Computed values

B2GP-PLYP-D3(BJ)//ωB97X-D3(BJ) gives gaseous InH3(NHMe2) (name: (dimethylamine)trihydridoindium) (remark: not checked against measurements) a vertical ionization energy of 9.39 eV and an adiabatic ionization energy (cation is a weakly bound complex of fragments) of 7.42 eV.

PBE0-D3(BJ)//ωB97X-D3(BJ) predicts that gaseous PMe2(NEt2) (name: (diethylamino)dimethylphosphine) (remark: not checked against measurements) has a vertical ionization energy of 7.76 eV and an IE_ad of 6.82 eV.

PBE0-D3(BJ)//ωB97X-D3(BJ) predicts that gaseous SnH3(NH2) (name: amidotrihydridotin) (remark: not checked against measurements) has a vertical ionization energy of 9.39 eV and an IE_ad of 8.65 eV.

CCSD(T)//ωB97X-D3(BJ) gives gaseous SiCl4 (name: silicon tetrachloride) a vertical ionization energy of 12.08 eV, an IE_ad of 11.51 eV and an adiabatic EA of 0.57 eV.

CCSD(T)//ωB97X-D3(BJ) predicts that gaseous LaH3 (name: lanthanum trihydride) (remark: not checked against measurements) has a vertical ionization energy of 9.01 eV, an adiabatic ionization energy (rearranged cation) of 6.52 eV, a vertical electron affinity EA_v of 0.76 eV, an adiabatic EA of 0.85 eV and a vertical detachment energy (VDE) of the anion of 0.92 eV.

B2GP-PLYP-D3(BJ)//ωB97X-D3(BJ) gives gaseous TiF2(NH3) (name: amminedifluorotitanium) (remark: not checked against measurements) a vertical ionization energy of 6.67 eV, an IE_ad of 6.43 eV, a vertical electron affinity EA_v of 0.20 eV, an adiabatic EA of 0.28 eV and a vertical detachment energy (VDE) of the anion of 0.30 eV.

ωB97M-V//ωB97X-D3(BJ) predicts that gaseous AuMe(PF3) (name: methyl(trifluorophosphine)gold) (remark: not checked against measurements) has a vertical ionization energy of 9.41 eV, an IE_ad of 8.98 eV, an adiabatic EA of 0.45 eV and a vertical detachment energy (VDE) of the anion of 3.04 eV.

PBE0-D3(BJ)//ωB97X-D3(BJ) predicts that gaseous ScH(vinyl)2 (name: hydridodivinylscandium) (remark: not checked against measurements) has a vertical ionization energy of 8.90 eV, an adiabatic ionization energy (rearranged cation) of 5.57 eV, a vertical electron affinity EA_v of 0.25 eV, an adiabatic electron affinity (rearranged anion) of 0.46 eV and a vertical detachment energy of the rearranged anion of 0.81 eV.

CCSD(T)//ωB97X-D3(BJ) predicts that gaseous SiF2(SMe) (name: difluoro(methanethiolato)silicon) (remark: not checked against measurements) has a vertical ionization energy of 8.75 eV, an IE_ad of 7.51 eV, a vertical electron affinity EA_v of 1.41 eV, an adiabatic EA of 2.24 eV and a vertical detachment energy (VDE) of the anion of 2.99 eV.

B2GP-PLYP-D3(BJ)//ωB97X-D3(BJ) predicts that gaseous YCp2 (name: bis(cyclopentadienyl)yttrium) (remark: not checked against measurements) has a vertical ionization energy of 4.72 eV, an IE_ad of 4.72 eV, a vertical electron affinity EA_v of 0.20 eV, an adiabatic EA of 0.32 eV and a vertical detachment energy (VDE) of the anion of 0.32 eV.

ωB97M-V//ωB97X-D3(BJ) gives gaseous InCl3(NH3) (name: amminetrichloroindium) (remark: not checked against measurements) a vertical ionization energy of 11.16 eV, an IE_ad of 10.16 eV, a vertical electron affinity EA_v of 0.24 eV, an adiabatic EA of 1.49 eV and a vertical detachment energy (VDE) of the anion of 2.75 eV.

ωB97M-V//ωB97X-D3(BJ) gives gaseous CoClBr2 (name: dibromochlorocobalt) (remark: not checked against measurements) a vertical ionization energy of 10.50 eV and an adiabatic EA of 4.65 eV.

PBE0-D3(BJ)//ωB97X-D3(BJ) predicts that gaseous Ta(SH) (name: (sulfanyl)tantalum) (remark: not checked against measurements; a ground state's spin is unsure) has a vertical ionization energy of 7.05 eV, an IE_ad of 7.02 eV, a vertical electron affinity EA_v of 0.95 eV and an adiabatic EA of 1.02 eV.

B2GP-PLYP-D3(BJ)//ωB97X-D3(BJ) gives gaseous InClI (name: chloroiodoindium) (remark: not checked against measurements) a vertical ionization energy of 8.51 eV, an IE_ad of 7.70 eV and an adiabatic EA of 3.30 eV.

B2GP-PLYP-D3(BJ)//ωB97X-D3(BJ) gives gaseous GeCl2(OMe) (name: dichloro(methoxo)germanium) (remark: not checked against measurements) a vertical ionization energy of 9.09 eV, an IE_ad of 7.96 eV, a vertical electron affinity EA_v of 2.41 eV, an adiabatic EA of 3.48 eV and a vertical detachment energy (VDE) of the anion of 4.28 eV.

PBE0-D3(BJ)//ωB97X-D3(BJ) predicts that gaseous NiH (name: nickel monohydride) (remark: not checked against measurements) has a vertical ionization energy of 8.49 eV, an IE_ad of 8.49 eV and a vertical electron affinity EA_v of 0.43 eV.

r2SCAN-D4//ωB97X-D3(BJ) gives gaseous GeCl(NH2)3 (name: triaminochlorogermane) (remark: not checked against measurements) a vertical ionization energy of 9.24 eV, an IE_ad of 8.61 eV, an adiabatic EA of 0.23 eV and a vertical detachment energy (VDE) of the anion of 2.24 eV.

CCSD(T)//ωB97X-D3(BJ) gives gaseous RuO (name: ruthenium monoxide) a vertical ionization energy of 8.56 eV.

r2SCAN-D4//ωB97X-D3(BJ) predicts that gaseous LuO (name: lutetium monoxide) (remark: not checked against measurements) has a vertical ionization energy of 6.88 eV, an IE_ad of 6.86 eV, a vertical electron affinity EA_v of 1.35 eV, an adiabatic EA of 1.38 eV and a vertical detachment energy (VDE) of the anion of 1.41 eV.

PBE0-D3(BJ)//ωB97X-D3(BJ) predicts that gaseous LuMe (name: methyllutetium) (remark: not checked against measurements) has a vertical ionization energy of 6.38 eV and an IE_ad of 6.38 eV.

PBE0-D3(BJ)//ωB97X-D3(BJ) predicts that gaseous NiPr2 (name: diisopropylaminyl radical) (remark: not checked against measurements) has a vertical ionization energy of 8.70 eV, an adiabatic ionization energy (rearranged cation) of 5.16 eV, a vertical electron affinity EA_v of 0.35 eV and a vertical detachment energy (VDE) of the anion of 0.75 eV.

ωB97M-V//ωB97X-D3(BJ) gives gaseous Hf(MeCp)2Me(OMe) (name: methoxo(methyl)bis(methylcyclopentadienyl)hafnium) (remark: not checked against measurements) a vertical ionization energy of 8.03 eV and an IE_ad of 7.52 eV.

r2SCAN-D4//ωB97X-D3(BJ) gives gaseous PHMe2 (name: dimethylphosphine) (remark: this method's mean absolute error is over its lab check's limit) a vertical ionization energy of 8.79 eV.

CCSD(T)//ωB97X-D3(BJ) predicts that gaseous WI2 (name: tungsten diiodide) (remark: not checked against measurements) has a vertical ionization energy of 7.65 eV, an IE_ad of 7.62 eV and an adiabatic EA of 2.37 eV.

ωB97M-V//ωB97X-D3(BJ) gives gaseous Zn(allyl)Me (name: (allyl)(methyl)zinc) (remark: not checked against measurements) a vertical ionization energy of 8.34 eV and an IE_ad of 7.83 eV.

CCSD(T)//ωB97X-D3(BJ) predicts that gaseous benzotriazole has a vertical ionization energy of 9.12 eV and an IE_ad of 8.87 eV.

r2SCAN-D4//ωB97X-D3(BJ) predicts that gaseous SiCl3(O2CH) (name: trichloro(formato)silane) (remark: not checked against measurements) has a vertical ionization energy of 10.67 eV, an IE_ad of 10.23 eV, an adiabatic EA of 0.94 eV and a vertical detachment energy (VDE) of the anion of 3.18 eV.

r2SCAN-D4//ωB97X-D3(BJ) gives gaseous CoMe (name: methylcobalt) (remark: not checked against measurements) a vertical ionization energy of 7.68 eV, an IE_ad of 7.65 eV and a vertical electron affinity EA_v of 0.63 eV.

r2SCAN-D4//ωB97X-D3(BJ) gives gaseous WF5(NEt2) (name: (diethylamido)pentafluorotungsten) (remark: not checked against measurements) a vertical ionization energy of 9.58 eV, a vertical electron affinity EA_v of 1.77 eV, an adiabatic EA of 2.18 eV and a vertical detachment energy (VDE) of the anion of 2.51 eV.

CCSD(T)//ωB97X-D3(BJ) predicts that gaseous Te(SiH3) (name: (silyl)tellurium) (remark: not checked against measurements) has a vertical ionization energy of 8.69 eV, an IE_ad of 8.50 eV, a vertical electron affinity EA_v of 2.28 eV, an adiabatic EA of 2.38 eV and a vertical detachment energy (VDE) of the anion of 2.52 eV.

B2GP-PLYP-D3(BJ)//ωB97X-D3(BJ) predicts that gaseous BH(OEt) (name: ethoxohydridoboron) (remark: not checked against measurements) has a vertical ionization energy of 7.77 eV, an IE_ad of 6.08 eV, an adiabatic EA of -0.03 eV and a vertical detachment energy (VDE) of the anion of 0.27 eV.

CCSD(T)//ωB97X-D3(BJ) gives gaseous ZnH(OMe) (name: hydrido(methoxo)zinc) (remark: not checked against measurements) a vertical ionization energy of 9.86 eV and an IE_ad of 9.50 eV.